DFT results

According to r²SCAN+rVV10, monoclinic FeCo4Al (space group C2/m, monoclinic) has a net moment of 1.61 μB/atom.